{"compound": "reaction NiCp(NO)(g) → Ni(s) + 5/2 C2H2(g) + NO(g)", "method": "CCSD(T) with measured sublimation enthalpies", "reaction enthalpy at 298 K [eV]": 5.38}